Crystal & Symmetry & System & Theory & Remark & Result \\
\hline
gallium phosphide & F-43m & silicon on the phosphorus site at the undissociated screw dislocation, Burgers vector 1/2⟨110⟩, line along ⟨110⟩, core structure: glide set, reconstructed with a double period, one defect per 15.4 Å of line & r²SCAN & not checked against measurements & +1/-1 charge-state transition energy at the dislocation core, referenced to the bulk valence band edge 0.43 eV; charge transition level ε(0/-1) in the bulk, relative to the VBM 0.08 eV \\
aluminum arsenide & F-43m & B_Al substitutional defect at a 90° Shockley partial with As core, Burgers vector 1/6⟨112⟩, line along ⟨110⟩, glide plane (111), core structure: glide set, with the double-period reconstruction, one defect per 16.1 Å of line & r²SCAN & not checked against measurements & 0/-3 charge-state transition energy at the dislocation core, referenced to the bulk valence band edge 1.01 eV \\
silicon carbide & F-43m & Ga_Si at the Si core of the 90° Shockley partial dislocation, Burgers vector 1/6⟨112⟩, line along ⟨110⟩, glide plane (111), core structure: glide set, with the double-period reconstruction, one defect per 12.3 Å of line & r²SCAN & not checked against measurements & +1/0 charge-state transition energy at the dislocation core, referenced to the bulk valence band edge 1.01 eV; 0/-1 charge-state transition energy at the dislocation core, referenced to the bulk valence band edge 1.01 eV; charge transition level ε(0/-1) in the bulk, relative to the VBM 0.17 eV \\
silicon & Fd-3m & interstitial gallium atom at a 90° Shockley partial dislocation, Burgers vector 1/6⟨112⟩, line along ⟨110⟩, glide plane (111), core structure: glide set, with the single-period reconstruction, one defect per 15.4 Å of line & r²SCAN & not checked against measurements & +1/0 charge-state transition energy at the dislocation core, referenced to the bulk valence band edge 0.27 eV; 0/-1 charge-state transition energy at the dislocation core, referenced to the bulk valence band edge 0.51 eV \\
aluminum nitride & P6$_{3}$mc & H_N at an a-type edge threading dislocation, Burgers vector 1/3⟨11-20⟩, line along [0001], glide plane (1-100), core structure: 4 ring, one defect per 10.0 Å of line & HSE06 on r2SCAN geometries & not checked against measurements & charge transition level ε(0/-1) in the bulk, relative to the VBM 4.75 eV; charge transition level ε(-1/-2) in the bulk, relative to the VBM 5.24 eV \\
GaSb & F-43m & Cu on Ga's site at the Sb core of the 90° Shockley partial, Burgers vector 1/6⟨112⟩, line along ⟨110⟩, glide plane (111), core structure: glide set, with the double-period reconstruction, one defect per 17.3 Å of line & r²SCAN & not checked against measurements & charge transition level ε(0/-1) in the bulk, relative to the VBM 0.05 eV; charge transition level ε(-1/-2) in the bulk, relative to the VBM 0.14 eV \\